Crystal; Symmetry; Case; Method; Remark; Result
ordered Sb2Se1.5Te1.5; #6; ε_[100] = -3%, uniaxial; DFT (LDA); -; "strain energy 2.687 meV atom⁻¹; longitudinal stress in uniaxial tension (+) or compression (−) -0.953 GPa"
cubic double perovskite ScPb2SbO6; -; biaxial ε∥ = -0.5%, (111) plane; DFT-PBE; doubtful: the cells may differ in a second way, such as a distortion that only some of them made, so their differences needn't come from the stated change; "strain energy -0.587 meV atom⁻¹; direction-averaged in-plane stress σip (positive for tension) -1.115 GPa"
delafossite ScCuO2; #166; applied [11-20]–[1-100] shear of +0.75%; CHGNet 0.3.0 (machine-learned potential); -; "strain energy 0.098 meV atom⁻¹; shear stress 0.311 GPa"
wurtzite cadmium selenide; -; ε_[0001] = -0.5%, uniaxial; DFT-PBE; -; "strain energy 0.169 meV atom⁻¹; longitudinal stress in uniaxial tension (+) or compression (−) -0.273 GPa"